{"compound": "Cu2 In1 S1 Se2", "space_group": "Cc", "system": "(010) surface plane, film 17.6 angstroms in thickness", "method": "GGA-PBEsol", "work function [eV]": 5.46}
{"compound": "Mg4Au3As", "space_group": "R-3m", "system": "(10-10) surface, 6.7 Å film", "method": "r2SCAN meta-GGA", "work function [eV]": 3.98}